monoclinic ordered Ga0.25Al0.75N (Pm, monoclinic) | DFT-PBEsol | shortest N–X distance (X in the first shell) 1.879 Å | maximum distance from N to its first-shell neighbors 1.956 Å
monoclinic YGaAlN3 (Cm, monoclinic) | DFT-PBE | shortest N–X distance (X in the first shell) 1.897 Å | maximum distance from N to its first-shell neighbors 2.009 Å
trigonal magnesium germanium nitride (P3m1, trigonal), -0.5% biaxial strain in the (0001) plane | DFT-PBEsol (remark: doubtful) | shortest N–X distance (X in the first shell) 1.757 Å
monoclinic GeSi2N4 (Pm, monoclinic) | DFT-PBE | shortest N–X distance (X in the first shell) 1.727 Å | maximum distance from N to its first-shell neighbors 1.849 Å
monoclinic Zr2VN3 (C2/m, monoclinic) | DFT-PBEsol | shortest N–X distance (X in the first shell) 2.115 Å | maximum distance from N to its first-shell neighbors 2.348 Å
monoclinic Ge2SiN4 (Pm, monoclinic) | DFT (LDA) | shortest N–X distance (X in the first shell) 1.732 Å | maximum distance from N to its first-shell neighbors 1.857 Å
monoclinic ordered Ge1.5Si1.5N4 (Pm, monoclinic) | DFT-PBEsol | shortest N–X distance (X in the first shell) 1.731 Å | maximum distance from N to its first-shell neighbors 1.868 Å
monoclinic HfZr2Ti3N6 (Cm, monoclinic) | DFT-r2SCAN | shortest N–X distance (X in the first shell) 2.093 Å | maximum distance from N to its first-shell neighbors 2.284 Å
Al3B5N8 (Pm) | PBE+D3(BJ) | shortest N–X distance (X in the first shell) 1.379 Å | maximum distance from N to its first-shell neighbors 1.589 Å
monoclinic Sc2AlGa3N6 (Cm, monoclinic) | DFT-PBE | shortest N–X distance (X in the first shell) 1.964 Å | maximum distance from N to its first-shell neighbors 2.222 Å
monoclinic Ti2N2O (Cc, monoclinic) | DFT-PBE | shortest N–X distance (X in the first shell) 1.861 Å | maximum distance from N to its first-shell neighbors 2.291 Å
monoclinic Ge2Sn3SiN8 (Pm, monoclinic) | DFT-r2SCAN | shortest N–X distance (X in the first shell) 1.729 Å | maximum distance from N to its first-shell neighbors 2.092 Å